DFT results

formula & symmetry & theory & result \\
\hline
KAlAs2O7 & P-1 & r²SCAN & E(VB) − E(VB−1) 0.12 eV \\
SrGa$_{2}$Al$_{2}$ & I4/mmm & r²SCAN & CIE L* 81; redness (a*) 1; yellowness (b*) -2; CIELAB chroma C* 2 \\